{"compound": "Nb4C2SiSn", "space_group": "P-6m2, hexagonal", "system": "neutral silicon on the tin site (SiSn), 32 atoms/cell", "method": "LDA", "near-Fermi-level density of states (DOS, window half-width ≈ 0.4 eV) [states/eV per atom]": 0.480}
{"compound": "stannous oxide (SnO)", "space_group": "P212121, orthorhombic", "system": "(010) face, 5.4 Å thick film", "method": "r2SCAN+D3(BJ)-ATM", "electron affinity (EA) [eV]": 3.33, "lab value": "SnO (P4/nmm): electron affinity = 3.8 eV (printed film about 4 nm thick, UPS)"}
{"compound": "TiHfTaSe6", "space_group": "P3m1, trigonal", "method": "HSE06+D3(BJ)", "near-Fermi-level density of states (DOS, window half-width ≈ 0.4 eV) [states/eV per atom]": 0.240}
{"compound": "CoPd3Ni4", "space_group": "Pm, monoclinic", "system": "neutral missing palladium atom (VPd) (next to 7 Ni and 5 Pd), 32 atoms/cell", "method": "PBEsol", "average outward relaxation of the first-neighbor shell around the defect [Å]": -0.054, "largest displacement magnitude among host-lattice atoms [Å]": 0.099}